crystal	space group	case	functional	remark	result
TlMgO6I	P312, No. 149	-	WC	doubtful: it includes the strain energy of another functional's geometry	ΔEf -0.90 eV/atom
NiNb	P4/nmm, No. 129	-	DFT-r2SCAN	-	mean atomic volume 14.4 Å^3/atom
SnAgBa	P-6m2, No. 187	-	AM05	doubtful: it includes the strain energy of another functional's geometry	ΔEf -0.47 eV/atom
tetraindium triselenide (In4Se3)	R-3m, No. 166	in the In4Te3 lattice	DFT-HSE06	-	near-Fermi-level density of states (DOS, window half-width ≈ 0.2 eV) 0.354 states/eV per atom